Crystal; Symmetry; Method; Refractive index along the a axis at 589 nm; Refractive index n along [010] at λ = 589 nm; Refractive index along the c axis at 589 nm
rubidium uranium chloride Rb2UCl5; Pnma; r2SCAN+U shifted to the HSE06 gap; 1.74; 1.77; 1.75